At the r2SCAN-D4//ωB97X-D3(BJ) level, the gas-phase dissociation TiCl3(OAc) → TiCl3 + OAc (remark: not checked against measurements) shows a ΔE_diss(0 K) of 4.05 eV.
At the r2SCAN + Landauer transport level, the asymmetric 44.4° grain boundary (1 -11 5)/(-1 -1 1) (Σ21) in CsCl-type NiAl (remark: this method missed its lab check on pure metals' clean boundaries) shows a resistance–area product (RA) of 0.744 fΩ m², a R̄ (incident from (1 -11 5) grain) of 42.1 %, a R̄ (incident from (-1 -1 1) grain) of 45.6 % and a G/A (Landauer) of 0.5892 ×10¹⁵ S/m².
At the rev-vdW-DF2//r2SCAN+rVV10 level, the removal of one surface atom as GaCl(g) on bare GaAs(110) following chlorine adsorption, 4.4 × 10¹⁴ cm⁻² Cl added (1.35 nm² surface cell) (remark: not checked against measurements; a rebuilt layer, which a real surface needn't reach; an upper bound) shows a ΔE_removal at the most favorable site found, with any ligands drawn from the surface of 2.54 eV.
At the r²SCAN level, glide by [001] on the (110) slip plane of IrAl [Pm-3m, No. 221] (3% compressive strain normal to the plane, including the work done against the constant normal stress) shows a magnitude of the slip vector of 2.994 Å.
According to HISS + transition-state theory with r2SCAN prefactors, interstitial hydrogen in amorphous indium zinc oxide (In:Zn = 5:1) (realization no. 2 of the 174-atom cell) (remark: a learned potential made the glass; the activation energy is too high, to judge by measurements) has an Arrhenius activation energy of the defect diffusivity (q = +1, 100–400 °C) of 1.16 eV and a log₁₀(D₀ / cm² s⁻¹) for charge state +1, 100–400 °C of -1.3.
According to r²SCAN, H interstitial in amorphous In-Ga-Zn-O (In:Ga:Zn = 4:2:3) (q = +1, hydroxyl site: O coordinated by In (2.15 Å), In (2.34 Å), In (2.52 Å), next O 2.08 Å away from H) (remark: a learned potential made the glass; this method's wavenumbers just missed their lab check) has a harmonic O–H stretch wavenumber of 3520 cm⁻¹, a R_O-H of 0.978 Å and a net atomic charge of H from Bader analysis of 0.60 e.
According to r2SCAN+rVV10, MeOH adsorbed on Si0.5Ge0.5(100), with OH on each dimer's Si and H on its Ge, on alternate sides of the row (coverage 0.82 per nm², intact) (remark: one random arrangement of the alloy) has a Bader net charge on the adsorbed molecule or its fragments of 0.00 e and a vacuum-level change caused by the adsorbate of -0.14 eV.
According to LDA on r2SCAN+rVV10 geometries, a polar Pca2_1 Hf0.5Zr0.5O2(001) slab between the (110) faces of two tungsten electrodes shorted together (8 cation planes thick, ordered alloy, bcc W strained to fit the film, abrupt single-domain model, polarization counted from cubic fluorite, with 1/2 O removed and 1/2 F added for each outermost cation at its top interface, polarized away from the top interface) (remark: not checked against measurements; includes any change in the interface's reconstruction) has an energy change from the stoichiometric interface (relative to O2 and F2 at 0 K, uncorrected) of 0.71 eV per O replaced.